DFT results

band alignment (HSE06, as a correction to r2SCAN+rVV10) gives a (20-1) slab of YScBr₃ (space group C2/m) (against: TiO2) a barrier for electrons from rutile TiO2 by HSE06 at the most stable face of 1.80 eV, a barrier for holes from rutile TiO2 by HSE06 of -4.10 eV and a limiting barrier from rutile TiO2 by HSE06 of -4.10 eV.